DFT results

lanthanum zirconium oxide La2Zr3O9 [#2] by DFT (r2SCAN) -> net magnetic moment 0.00 μB/atom
manganese cobalt arsenide MnCoAs [#216] by DFT (r2SCAN) -> net magnetic moment 1.00 μB/atom